{"formula": "Mo(110), with half a layer of O in threefold hollows (2×1)", "case": "surface Mo atom (bonded to O and 10 Mo, and to O of the adsorbate; 1.0 Å below the adsorbate-free surface's top heavy atom) beside intact adsorbed benzaldehyde, coverage 0.89 per nm²", "xc": "PBEsol ΔSCF on r²SCAN+rVV10 geometries", "remark": "its lab check passed, but had no case like this", "Mo 3d5/2 XPS peak position on a Fermi-referenced binding-energy scale calibrated with one measured line [eV]": 228.22, "Mo 3d5/2 binding energy shift relative to the substrate peak [eV]": 0.33}